DFT results

cluster of 4 Au atoms on Ta(110), lowest-lying isomer found, unreacted with the support
functional: r2SCAN+rVV10
remark: this method missed its lab check
cluster binding energy per atom vs. separated adatoms on the surface (positive = bound): -0.02 eV
ΔE for detaching one adatom to infinite separation on the surface: 0.00 eV
energy per atom relative to the bulk metal: -0.92 eV
per-atom atomization energy of the supported cluster, to free atoms and the bare surface: 4.74 eV
dissociation energy into adsorbed 2-atom and 2-atom clusters: 0.05 eV

H-terminated Si(110) (one H per surface Si atom), etch step (*Si)SiF3 + H2O(g) → *SiH + SiF3(OH)(g) (H2O breaking the last Si-Si back bond; once the site has reacted with 2 HF), simulation cell of 1.25 nm²
functional: rev-vdW-DF2//r2SCAN+rVV10
remark: r2SCAN+rVV10 missed its lab check on barriers
barrier height ΔE‡ above the adsorbed pre-reaction complex: 1.08 eV
transition state energy E_TS referenced to the free reactants: 0.92 eV

gaseous RhMe2, name: dimethylrhodium
functional: PBE0-D3(BJ)//ωB97X-D3(BJ)
remark: not checked against measurements; a ground state's spin is unsure
adiabatic ionization potential: 7.90 eV

capacitor at V = 0 (film: wurtzite Al0.75Y0.25N (0001), both electrodes: TaN (111) with Ta termination), 8-cation-plane alloy slab with ordered zigzag chains of the minor cation, TaN in the NaCl structure epitaxially strained to the slab, atomically abrupt contacts, no domain walls
functional: r2SCAN+rVV10
remark: this method missed its lab check; the electrode is strained by up to 7.8%; an electrode reconstructed; includes any change in the interface's bonding
n-type Schottky barrier for P away from the electrode relative to P toward it: -0.39 eV
ferroelectric modulation of the electron barrier height after scaling to a thick film (polarisation away from minus towards the electrode): -0.38 eV
effective screening length λ: -0.015 angstrom

O-deficient, Er-doped monoclinic ZrO2 (P21/c), 6.25% of cation sites holding Er and 1.56% of O sites empty for charge neutrality, fully relaxed, single Zr30Er2O63 SQS
functional: r²SCAN
average clamped static dielectric constant: 19.7
smallest principal static relative permittivity, strain-clamped: 16.7
intermediate principal component of the static permittivity tensor (clamped): 20.3
highest principal static relative permittivity at constant strain: 22.0

amorphous In-Ga oxide (In:Ga = 2:1), In atom (bonded to 6 O and 1 H; to 6 O without the defect; 2.22 Å from the defect) at interstitial H (charge -1; as H on metal; nearest metals In at 1.8 Å, In at 2.2 Å, Ga at 2.3 Å, In at 2.6 Å and Ga at 3.5 Å)
functional: LAK on r2SCAN geometries
remark: such values missed their lab check, which had only other elements; a learned potential made the glass; usually not the lowest form at this charge
¹¹⁵In NMR quadrupolar coupling parameter C_Q: -219 MHz

interstitial O in non-crystalline In-Zn oxide of metal ratio In:Zn = 1:3, at a site where it rests at charge 0 as a peroxide ion, with O bonded to Zn at 1.99 Å, In at 2.20 Å, In at 2.52 Å, and O bonded to Zn at 1.95 Å, In at 2.14 Å, Fermi level at the conduction band minimum, against ½O2
functional: DD-PBE0
remark: a learned potential made the glass; not checked against measurements, and a related check on crystals missed; one site in one model
E_f (q = 0): 0.86 eV
E_f (q = -2): -0.57 eV

amorphous InGaZnO_x (In/Ga/Zn molar ratio 5/1/6), O atom (bonded to 1 In and 3 Zn; 3.08 Å from the defect) at an O vacancy holding one H (charge +1; as H on metal; the missing O was bonded to 1 In, 1 Ga and 2 Zn; nearest metals Ga at 1.8 Å, Zn at 2.0 Å, In at 2.1 Å, Zn at 2.7 Å and Zn at 3.0 Å)
functional: r²SCAN
remark: not checked against measurements; a learned potential made the glass; without the cell's charged background, about 0.2 eV higher per unit of positive charge; with the core hole its sign may differ
initial-state oxygen 1s core-electron binding energy minus its mean value in the film without defects: -0.03 eV
O 1s binding energy shift in the initial-state approximation, relative to the same atom without the defect: 0.13 eV

L12 Al3Sc(111) / 4 atomic planes of W2N (fcc metal with ordered N in half of its octahedral holes)(001) / L12 Al3Sc(111) junction, listed from the bottom up, matched at 3:5:3 surface cells, strained by up to 3.1%, close-packed rows parallel, the two leads twinned
functional: GGA-PBEsol
remark: the same calculation in r2SCAN missed its lab check; an idealized interface
W_a, W2N/overlying Al3Sc interface: 2.91 J m-2

beta-Si3N4 in P63/m, Mg on Si's site next to a vacancy of N, on the N site with 3 Si neighbours at a mean 1.73 Å, net spin 0 μB at charge -1 and 1 μB at charge -2
functional: r²SCAN
mass-weighted displacement ΔQ between charge states -1 and -2: 2.11 amu^½ Å
maximum displacement of any atom between the q = -1 and q = -2 geometries: 0.24 angstrom

gas-phase dissociation Ti(vinyl)4⁻ → Ti(vinyl)3 + C2H3⁻
functional: ωB97M-V//ωB97X-D3(BJ)
remark: not checked against measurements
dissociation energy (T = 0 K): 3.18 eV

H atom transfer from adsorbed CHNH2 to the Al-terminated θ-CuAl2(001) surface, leaving CNH2*
functional: harmonic transition-state theory on rev-vdW-DF2
remark: this method missed its lab check on barriers
log10(k_1/s⁻¹), forward step, T = 200 °C: -2.7
log10(k_1/s⁻¹), forward step, T = 300 °C: 0.3
log10(k_1/s⁻¹), forward step, T = 400 °C: 2.4
log10 of the site-normalized backward rate constant in s⁻¹ at unit coverages, 300 °C: 10.0

clean (0001) facet of Ru, reaction C6H15O3Si* + H2 → Si(nPr)(OMe)3 + H* at a full inhibitor layer of trimethoxy(propyl)silane (bound by Si(nPr)(OMe)3 → SiC6H15O3* + ½ H2; 1.9 per nm²), supercell area 1.57 nm², p_gas = 10 Pa
functional: transition-state theory on optB88-vdW//r2SCAN+rVV10
remark: r2SCAN+rVV10 missed its lab check on layers' densities and losses; a barrierless path may exist; a higher saddle may lie on the way; the adsorbed molecule has a nearly broken bond; the loss may only thin the layer; the reference surface relaxed to a lower form
log10 of the net turnover frequency in s⁻¹ at 150 °C, neglecting competing reactions: 2.5
log10 of the net turnover frequency in s⁻¹ at 250 °C, neglecting competing reactions: 3.5
log10 of the net turnover frequency in s⁻¹ at 350 °C, neglecting competing reactions: 3.6
log10 of the net turnover frequency in s⁻¹ at 450 °C, neglecting competing reactions: 3.4

ZrF4(s) in C2/c, etch reaction ZrF4(s) + 2 iPrOH(g) → ZrF2(OiPr)2(g) + 2 HF(g)
functional: HSE06-D3(BJ)//r2SCAN+rVV10
remark: only r2SCAN+rVV10 has a lab check's verdict
net reaction energy per atom removed: 2.93 eV

4H-carborundum, point defect Al_{Si}, 4H polytype, charge 0, spin 1/2, on the hexagonal site of Si, about C1 symmetry, nucleus: C with 4 Si at 1.88 to 1.90 Å, 3.01 Å from the atom with the most spin
functional: r2SCAN on HSE06 geometries
remark: the cell is far too small for this state; sensitive to the k-mesh; rough, as it's sensitive to the k-mesh; in a test radical the isotropic part was over 25% off the all-electron value
isotropic ¹³C hyperfine coupling constant: 6.70 MHz
axial component b of the carbon-13 hyperfine tensor (A∥ = a + 2b): 4.98 MHz

two-atom system of uncharged N and Bi in free space, energetically lowest electronic state obtained
functional: scalar-relativistic r2SCAN
energy of the next electron configuration found above the lowest at 0.2 Å separation: 0.02 eV
energy of the next electron configuration found above the lowest at 0.25 Å separation: 0.08 eV
energy of the next electron configuration found above the lowest at 0.3 Å separation: 0.18 eV
energy of the next electron configuration found above the lowest at 0.35 Å separation: 0.65 eV
energy of the next electron configuration found above the lowest at 0.4 Å separation: 0.63 eV
energy of the next electron configuration found above the lowest at 0.45 Å separation: 0.40 eV

Si:N (Fd-3m, [N] = 7.7×10²⁰ cm⁻³, 1.56% of Si sites), periodic doping, neutral charge state, lattice vectors held at pristine r2SCAN values, 3m symmetry at the dopant, SOC off
functional: r²SCAN
remark: not checked against measurements
calculated E_g (undoped host): 0.779 eV

CuAu-ordered GaAlAs2 in P-4m2, P on Ga's site, an ordered alloy
functional: r²SCAN
Bader charge of the P atom in charge state +2: -0.10 e
Bader charge of the P atom in charge state +1: -0.01 e
Bader charge of the P atom in charge state 0: -0.20 e
Bader charge of the P atom in charge state -1: -0.22 e

CH3CH2CH2CH2 adsorbed on Ru/Si-terminated CsCl-type RuSi(110)
functional: RPBE//rev-vdW-DF2
remark: the same calculation in rev-vdW-DF2 missed its lab check
formation energy (reference species: CH4(g), H2(g)): 3.61 eV

CH3N on a NiSi(010) surface terminated by both Ni and Si atoms (indexed with b < a < c)
functional: rev-vdW-DF2
sum of net atomic Bader charges over the adsorbate: -1.36 e
ΔΦ_ads at an area of 1.16 nm² per adsorbate: -0.37 eV
highest harmonic wavenumber of the adsorbate: 3003 1/cm

the reaction CH2CHCHC* → CHCHCHC* + H* on Rh(211)
functional: r2SCAN+rVV10//rev-vdW-DF2
remark: not checked against measurements; the slab's lower magnetic state isn't used
ΔE of reaction with adsorbates at infinite separation: -0.13 eV

CH3I_ads → CH3_ads + I_ads on silicon-terminated NbSi2(10-12)
functional: r2SCAN+rVV10//rev-vdW-DF2
remark: not checked against measurements
ΔE of reaction with adsorbates at infinite separation: -1.97 eV

gas-phase dissociative electron attachment e⁻ + GaMe2(NC4H8) → GaMe2 + NC4H8⁻, ligand: pyrrolidino
functional: ωB97M-V//ωB97X-D3(BJ)
remark: not checked against measurements
thermochemical reaction threshold ΔE(0 K): 2.85 eV

InAs (indium monoarsenide) in F-43m, slip by 1/2[110] on the (001) plane, d = 1.53 Å between the atomic planes on either side of the cut
functional: r²SCAN
remark: not checked against measurements
γ_us (normal relaxation only): 1618 mJ/m²
fractional slip displacement at the energy maximum, relaxed only along the plane normal: 0.5
τ_max (relaxed only along the normal): 13.43 GPa

CH4_ads → CH3_ads + H_ads on silicon-terminated Mo5Si3(110)
functional: rev-vdW-DF2
remark: this method missed its lab check
activation energy from the adsorbed reactant: 1.07 eV
apparent activation energy relative to the gas-phase reactant: 0.92 eV

antipolar orthorhombic (Pbca) Hf0.5Zr0.5O2 with Mg on 3.12% of the cation sites and compensating vacancies on 1.56% of the O sites, clamped to the polar phase's (111) plane at +2% biaxial strain, in its own lowest orientation, one quasi-random Zr16Hf15MgO63 cell
functional: r2SCAN+rVV10
remark: not checked against measurements
minimum pseudocubic lattice parameter: 5.068 angstrom
length of the middle pseudocubic axis: 5.110 angstrom
maximum pseudocubic lattice parameter: 5.288 angstrom

h-BN-like GaN with 16.7% Sc substitution on the cation sublattice, layers constrained to be planar, film constrained in plane to the (0001) net of the wurtzite phase, equibiaxial strain +3%, alloy modeled by one Ga40Sc8N48 SQS
functional: LDA
remark: not checked against measurements
energy above the wurtzite film: 290.2 meV per formula unit

clean RuAl(110) surface, Cl atom (bonded to Al, and to Ru of the surface) of intact adsorbed AlMe2Cl, adsorption density 1.00 nm⁻²
functional: r2SCAN on r2SCAN+rVV10 geometries
remark: at best metastable, as a reacted form is lower
ground-state q_Bader(Cl): -0.74 e
Bader charge of Cl with the core hole (hole charge included): -0.10 e
core-hole-induced increase in the adsorbate's Bader electron count (overestimates CT): 0.53

OH-covered bixbyite Y2O3(111), bridging OH site density 3.1 per nm², reaction OH* + aniline → NHPh* + H2O (surface group's replacement), A = 1.94 nm² per surface cell
functional: HSE06-D3(BJ)//r2SCAN+rVV10
remark: not checked against measurements; the product isn't quite the equation's
reaction energy ΔE, separated reactants → separated products: 0.44 eV
energy change from separated reactants to products still adsorbed on the surface: -0.88 eV
desorption energy of the gaseous product: 1.32 eV

O-deficient, Ba-doped monoclinic HfO2 (P21/c), 3.12% of cation sites holding Ba and 1.56% of O sites empty for charge neutrality, in-plane cell vectors of the polar phase's (111) plane scaled by -2% biaxial strain, own orientation of lowest energy, one special quasi-random Hf31BaO63 cell
functional: HSE06 on r2SCAN+rVV10 geometries
remark: not checked against measurements; the monoclinic phase is strongly distorted
energy difference from the polar Pca2_1 film, E − E_film(Pca2_1): -14.0 meV per formula unit

gaseous Co(CO)(NO)(PF3), name: carbonyl(nitrosyl)(trifluorophosphine)cobalt
functional: ωB97X-D3(BJ)
Hirshfeld charge on Co: 0.05 e
q_Hirshfeld(CO): 0.01 e
Hirshfeld charge on the nitrosyl ligand: -0.15 e
PF3 Hirshfeld charge: 0.08 e

NbO(OH)2-NHNbO(OH)2 + OH⁻ reaction in water (Nb–N cleavage, cluster model of an oxidized Nb nitride surface), reactants plus 3 explicit H2O, etchant conc. 1 M, hydrolysis route
functional: B3LYP-D4/C-PCM
remark: this method missed its lab check; the metal has fewer neighbors than in many solids, so may react far more easily than its film; the metal may hold too few waters; ωB97M-V's barriers on metals are below measured ones; forms with a further bridge, which can be much lower, were left out
G(top) − G(bottom) at 25 °C for the two points that set the ωB97M-V barrier: 45.4 kJ mol⁻¹